Calculated properties

r2SCAN predicts that AgGeS2 (space group Pmn2_1) has an interband ε2 at 3 eV of 3.9 and an interband ε2 at 5 eV of 6.2. r2SCAN predicts that Sc6ZnAs2 (space group P-62m) has an interband ε2 at 3 eV of 9.3 and an interband ε2 at 5 eV of 8.1. r2SCAN+U gives AmCrEuO6Sn (space group F-43m) an interband ε2 at 0.5 eV of 6.3, an interband ε2 at 0.75 eV of 0.37, an interband ε2 at 1 eV of 0.10, an interband ε2 at 1.25 eV of 0.00, an interband ε2 at 1.5 eV of 0.00 and an interband ε2 at 2 eV of 0.01. r2SCAN+rVV10 gives thorium monotelluride (ThTe) (space group Pm-3m) an interband ε2 at 3 eV of 4.9 and an interband ε2 at 5 eV of 9.2. r2SCAN gives In5Mg4 (space group I4/mmm) an interband ε2 at 0.5 eV of 150, an interband ε2 at 0.75 eV of 107, an interband ε2 at 1 eV of 81, an interband ε2 at 1.25 eV of 60, an interband ε2 at 1.5 eV of 35 and an interband ε2 at 2 eV of 15. r2SCAN predicts that Mg2NiGe (space group P63/mmc) has an interband ε2 at 3 eV of 20 and an interband ε2 at 5 eV of 7.3. r2SCAN predicts that Cu8LaNi4 (space group I4/mmm) has an interband ε2 at 3 eV of 13 and an interband ε2 at 5 eV of 6.2. r2SCAN gives Y3GaO (space group Pm-3m) an interband ε2 at 3 eV of 8.6 and an interband ε2 at 5 eV of 7.4. r2SCAN predicts that Ga9Pd2Yb3 (space group Immm) has an interband ε2 at 3 eV of 16 and an interband ε2 at 5 eV of 7.6. r2SCAN predicts that CuInPtZr (space group F-43m) has an interband ε2 at 3 eV of 14 and an interband ε2 at 5 eV of 15. r2SCAN gives C15 YIr2 (space group Fd-3m) an interband ε2 at 3 eV of 16 and an interband ε2 at 5 eV of 5.9. r2SCAN gives AuGe3Sr (space group I4mm) an interband ε2 at 0.5 eV of 36, an interband ε2 at 0.75 eV of 29, an interband ε2 at 1 eV of 30, an interband ε2 at 1.25 eV of 21, an interband ε2 at 1.5 eV of 19 and an interband ε2 at 2 eV of 18. r2SCAN gives Ag2AuCa4In (space group R-3m) an interband ε2 at 0.5 eV of 167, an interband ε2 at 0.75 eV of 79, an interband ε2 at 1 eV of 23, an interband ε2 at 1.25 eV of 9.1, an interband ε2 at 1.5 eV of 5.4 and an interband ε2 at 2 eV of 3.9. r2SCAN gives MoNb14Zn (space group P4/mmm) an interband ε2 at 0.5 eV of 115, an interband ε2 at 0.75 eV of 83, an interband ε2 at 1 eV of 58, an interband ε2 at 1.25 eV of 41, an interband ε2 at 1.5 eV of 37 and an interband ε2 at 2 eV of 25. r2SCAN predicts that Au4GeSr5 (space group P4/mmm) has an interband ε2 at 0.5 eV of 70, an interband ε2 at 0.75 eV of 21, an interband ε2 at 1 eV of 15, an interband ε2 at 1.25 eV of 13, an interband ε2 at 1.5 eV of 9.2 and an interband ε2 at 2 eV of 4.9. r2SCAN predicts that ScSn (space group Pnma) has an interband ε2 at 3 eV of 15 and an interband ε2 at 5 eV of 12. r2SCAN predicts that ordered Ba0.5Sr0.5AgZn (space group P-3m1) has an interband ε2 at 3 eV of 3.1 and an interband ε2 at 5 eV of 3.0. r2SCAN predicts that CuGa2Sc2 (space group P4/mbm) has an interband ε2 at 0.5 eV of 45, an interband ε2 at 0.75 eV of 36, an interband ε2 at 1 eV of 27, an interband ε2 at 1.25 eV of 28, an interband ε2 at 1.5 eV of 21 and an interband ε2 at 2 eV of 18. r2SCAN gives BaGeSn (space group P6_3/mmc) an interband ε2 at 0.5 eV of 16, an interband ε2 at 0.75 eV of 13, an interband ε2 at 1 eV of 13, an interband ε2 at 1.25 eV of 13, an interband ε2 at 1.5 eV of 15 and an interband ε2 at 2 eV of 18. r2SCAN predicts that Au2Ge4NbZr (space group P4mm) has an interband ε2 at 0.5 eV of 27, an interband ε2 at 0.75 eV of 35, an interband ε2 at 1 eV of 40, an interband ε2 at 1.25 eV of 44, an interband ε2 at 1.5 eV of 37 and an interband ε2 at 2 eV of 33. r2SCAN gives Nb2NiV3 (space group P6_3/mmc) an interband ε2 at 0.5 eV of 92, an interband ε2 at 0.75 eV of 71, an interband ε2 at 1 eV of 57, an interband ε2 at 1.25 eV of 38, an interband ε2 at 1.5 eV of 37 and an interband ε2 at 2 eV of 30. r2SCAN gives Cu2YZr (space group P4/mmm) an interband ε2 at 3 eV of 7.6 and an interband ε2 at 5 eV of 9.0. r2SCAN+rVV10 predicts that Ba2IrNSe (space group P4/mmm) has an interband ε2 at 3 eV of 4.4 and an interband ε2 at 5 eV of 6.6. r2SCAN gives Zr2TiAgO (space group P4/mmm) an interband ε2 at 3 eV of 12 and an interband ε2 at 5 eV of 6.1. r2SCAN gives MnPtZn2 (space group Fm-3m) an interband ε2 at 3 eV of 8.2 and an interband ε2 at 5 eV of 7.0. r2SCAN+rVV10 gives BiInS2 (space group R-3m) an interband ε2 at 0.5 eV of 0.00, an interband ε2 at 0.75 eV of 0.00, an interband ε2 at 1 eV of 0.00, an interband ε2 at 1.25 eV of 0.10, an interband ε2 at 1.5 eV of 0.51 and an interband ε2 at 2 eV of 4.4. r2SCAN gives AuSc4Zn3 (space group P4/mmm) an interband ε2 at 3 eV of 11 and an interband ε2 at 5 eV of 7.9. r2SCAN+rVV10 gives RuBr3 (space group P63/mcm) an interband ε2 at 3 eV of 3.5 and an interband ε2 at 5 eV of 5.6. r2SCAN predicts that Ge2MgSc (space group P4/mmm) has an interband ε2 at 3 eV of 12 and an interband ε2 at 5 eV of 10. r2SCAN gives Bi2Ni3S2 (space group R-3m) an interband ε2 at 0.5 eV of 31, an interband ε2 at 0.75 eV of 22, an interband ε2 at 1 eV of 31, an interband ε2 at 1.25 eV of 26, an interband ε2 at 1.5 eV of 22 and an interband ε2 at 2 eV of 21. r2SCAN predicts that Ca3PtGa3Ge2 (space group P-62m) has an interband ε2 at 0.5 eV of 7.4, an interband ε2 at 0.75 eV of 15, an interband ε2 at 1 eV of 16, an interband ε2 at 1.25 eV of 22, an interband ε2 at 1.5 eV of 23 and an interband ε2 at 2 eV of 25. r2SCAN gives Ca2GaGe4Ir3 (space group P-4m2) an interband ε2 at 3 eV of 9.0 and an interband ε2 at 5 eV of 6.9.